First-principles data

According to rev-vdW-DF2, the (11-20) surface of Ge6SiC (R3m) (9.5 Å film) (remark: doubtful: it includes the strain energy of another functional's geometry) has a surface energy of 0.81 J/m².